First-principles data

Calculations on an O atom (bonded to 2 In, 1 Ga and 1 Zn at 1.86 to 2.48 Å) in amorphous In-Ga-Zn oxide (In:Ga:Zn = 5:1:6) (defect-free, quenched sample 7) with LAK on r²SCAN geometries (remark: such values missed their lab check; a learned potential made the glass) yield a quadrupole coupling C_Q of ¹⁷O of 2.65 MHz.
Calculations on an O atom (bonded to 3 In and 1 Zn; 3.13 Å from the defect) at an O vacancy (charge 0; the missing O was bonded to 3 In; nearest metals In at 1.8 Å, In at 2.0 Å, In at 2.5 Å, Zn at 3.4 Å and Ga at 3.5 Å) in amorphous In-Ga-Zn oxide (In:Ga:Zn = 2:3:1) with LAK on r²SCAN geometries (remark: such values missed their lab check; a learned potential made the glass) yield a quadrupole coupling C_Q of ¹⁷O of 1.26 MHz.
Calculations on an O atom (bonded to 3 In; to 4 In without the defect; 3.63 Å from the defect) at an O vacancy (charge +2; the missing O was bonded to 2 In and 2 Ga; nearest metals Ga at 2.3 Å, Ga at 2.3 Å, In at 2.4 Å, In at 2.4 Å and In at 3.6 Å) in amorphous In-Ga oxide (In:Ga = 2:1) with r2SCAN (remark: such values missed their lab check; a learned potential made the glass) yield a quadrupole coupling C_Q of ¹⁷O of 3.96 MHz and a field-gradient asymmetry η of 0.10.
Calculations on an O atom (bonded to 1 In, 2 Ga and 1 Zn; 2.68 Å from the defect) at an O vacancy holding one H (charge +1; as H on metal; the missing O was bonded to 2 Ga; nearest metals Ga at 1.8 Å, Ga at 2.4 Å, Zn at 2.7 Å, Ga at 2.9 Å and Zn at 3.0 Å) in amorphous In-Ga-Zn oxide (In:Ga:Zn = 1:4:1) with LAK on r²SCAN geometries (remark: such values missed their lab check; a learned potential made the glass) yield a quadrupole coupling C_Q of ¹⁷O of -2.44 MHz.
With r2SCAN, we obtain for an O atom (of a hydroxyl; neighbours Zn at 1.99 Å (which has 4 O), Zn at 2.15 Å (4 O), Zn at 2.18 Å (5 O); H at 0.997 Å; 1.0 Å from the defect) at interstitial H (charge +1; as a hydroxyl; nearest metals Zn at 2.2 Å, Zn at 2.4 Å, Zn at 2.6 Å, Zn at 2.7 Å and In at 2.8 Å) in a-InZnO (In:Zn = 1:5) (remark: such values missed their lab check; a learned potential made the glass) a quadrupole coupling C_Q of ¹⁷O of -3.68 MHz and a field-gradient asymmetry η of 0.31.
Calculations on an O atom (bonded to 4 In and 1 Zn; 3.71 Å from the defect) at interstitial H (charge -1; as a hydroxyl; nearest metals In at 2.6 Å, In at 2.8 Å, In at 2.8 Å, In at 2.8 Å and In at 3.2 Å) in amorphous In-Zn oxide (In:Zn = 2:1) with r2SCAN (remark: such values missed their lab check; a learned potential made the glass; it may ionize in a larger cell; metals trap two of the electrons, and in HSE06 such forms are almost never as stable as charge +1; includes a lasting rearrangement of the glass) yield a quadrupole coupling C_Q of ¹⁷O of 1.72 MHz and a field-gradient asymmetry η of 0.79.
Calculations on an O atom (bonded to 1 In, 1 Ga and 1 Zn at 1.88 to 2.14 Å) in amorphous InGaZnO_x (In/Ga/Zn molar ratio 5/1/3) (undefected host, quenched structure no. 5) with LAK on r²SCAN geometries (remark: such values missed their lab check; a learned potential made the glass) yield a quadrupole coupling C_Q of ¹⁷O of 3.22 MHz.
With HSE06 on r²SCAN geometries, we obtain for an O atom (bonded to 3 In; 1.79 Å from the defect) at an O vacancy (charge +2; the missing O was bonded to 4 In; nearest metals In at 2.2 Å, In at 2.4 Å, In at 2.5 Å, In at 2.5 Å and In at 3.0 Å) in amorphous In-Ga-Zn oxide (In:Ga:Zn = 3:2:1) (remark: such values missed their lab check; a learned potential made the glass) a quadrupole coupling C_Q of ¹⁷O of 4.90 MHz.
Calculations on an O atom (bonded to 2 In and 1 Zn at 1.95 to 2.07 Å) in amorphous InGaZnO_x (In/Ga/Zn molar ratio 2/1/2) (undefected host, quenched structure no. 7) with LAK on r²SCAN geometries (remark: such values missed their lab check; a learned potential made the glass; the sign means little, as η is near 1) yield a quadrupole coupling C_Q of ¹⁷O of 4.68 MHz.
Calculations on an O atom (bonded to 1 In and 2 Ga; 3.58 Å from the defect) at an O vacancy holding two H (charge 0; as two H on metals; the missing O was bonded to 3 Ga; nearest metals Ga at 1.9 Å, Ga at 2.3 Å, Ga at 2.7 Å, Ga at 3.0 Å and Ga at 3.3 Å) in amorphous In-Ga oxide (In:Ga = 1:2) with LAK on r²SCAN geometries (remark: such values missed their lab check; a learned potential made the glass; includes a lasting rearrangement of the glass) yield a quadrupole coupling C_Q of ¹⁷O of 4.84 MHz.
With LAK on r²SCAN geometries, we obtain for an O atom (bonded to 4 In; 3.90 Å from the defect) at an O vacancy (charge 0; the missing O was bonded to 3 In; nearest metals In at 1.7 Å, In at 1.8 Å, In at 2.1 Å, In at 3.5 Å and In at 3.8 Å) in a-InZnO (In:Zn = 5:1) (remark: such values missed their lab check; a learned potential made the glass; it may ionize in a larger cell; the sign means little, as η is near 1) a quadrupole coupling C_Q of ¹⁷O of -2.02 MHz.
Calculations on an O atom (bonded to 4 Zn; 3.44 Å from the defect) at an O vacancy (charge 0; the missing O was bonded to 1 Ga and 3 Zn; nearest metals Ga at 1.6 Å, Zn at 1.7 Å, Zn at 1.8 Å, Zn at 2.7 Å and Zn at 3.0 Å) in amorphous InGaZnO_x (In/Ga/Zn molar ratio 1/3/6) with r2SCAN (remark: such values missed their lab check; a learned potential made the glass) yield a quadrupole coupling C_Q of ¹⁷O of -1.36 MHz and a field-gradient asymmetry η of 0.54.
With HSE06 on r²SCAN geometries, we obtain for an O atom (bonded to 1 In and 2 Ga; 2.92 Å from the defect) at an O vacancy holding one H (charge +1; as H on metal; the missing O was bonded to 3 Ga; nearest metals Ga at 1.9 Å, Ga at 2.1 Å, Ga at 2.4 Å, Ga at 3.4 Å and Ga at 3.6 Å) in amorphous In-Ga oxide (In:Ga = 1:5) (remark: such values missed their lab check; a learned potential made the glass; includes a lasting rearrangement of the glass) a quadrupole coupling C_Q of ¹⁷O of 6.03 MHz.
With HSE06 on r²SCAN geometries, we obtain for an O atom (bonded to 1 In and 2 Ga; 3.21 Å from the defect) at an O vacancy (charge 0; the missing O was bonded to 3 In; nearest metals In at 1.6 Å, In at 2.2 Å, In at 2.6 Å, In at 2.8 Å and Ga at 3.0 Å) in a-InGaO (In:Ga = 3:1) (remark: such values missed their lab check; a learned potential made the glass) a quadrupole coupling C_Q of ¹⁷O of 5.29 MHz.
Calculations on an O atom (bonded to 2 Ga and 1 Zn at 1.82 to 1.91 Å) in a-GaZnO (Ga:Zn = 1:2) (undefected host, quenched structure no. 7) with LAK on r²SCAN geometries (remark: such values missed their lab check; a learned potential made the glass) yield a quadrupole coupling C_Q of ¹⁷O of 4.82 MHz.
With LAK on r²SCAN geometries, we obtain for an O atom (bonded to 2 Ga and 1 Zn at 1.84 to 1.89 Å) in a-GaZnO (Ga:Zn = 2:1) (undefected host, quenched structure no. 8) (remark: such values missed their lab check; a learned potential made the glass) a quadrupole coupling C_Q of ¹⁷O of 4.33 MHz.